1. monoclinic BrCuH6N2 [No. 15], point defect Pb_{Cu}, 1 out of 4: SevenNet-l3i5+D3(BJ) (machine-learned potential) energy of substitution -0.07 eV
2. tetragonal Al2AsBi [No. 122]: DFT-PBEsol average volume per atom 27.0 Å^3/atom
3. TiPdNiAu, (100) film, about 8 Å thick, with Ag for the outermost Au: DFT-r2SCAN (remark: doubtful: the cells may be in different spin or electronic states, so their differences needn't come from the stated change) work function φ 4.29 eV
4. trigonal BaCaLi2P2(11-20) surface [No. 164], 8.8 Å thin film: DFT-r2SCAN E_surf 0.73 J/m²